Calculated properties

According to PBEsol ΔSCF on r²SCAN+rVV10 geometries, a surface Hf atom (bonded to 4 O, and to 2 Cl of the adsorbate; 0.5 Å below the adsorbate-free surface's top heavy atom) beside intact adsorbed Cl2 on bare monoclinic HfO2(001) (coverage 0.95 per nm²) (remark: its lab check passed, but had no case like this; the surface is metastable, as it has a lower form; partly dissociated, with a bond stretched by over 18%; its calibration, in a metal, may not carry over; at best metastable, as a reacted form is lower; a bond of the surface opens; less sure for a transition metal in a compound) has a Hf 4f7/2 binding energy (referenced to the vacuum level of the adsorbate-free surface, calibrated to one measured line) of 21.93 eV.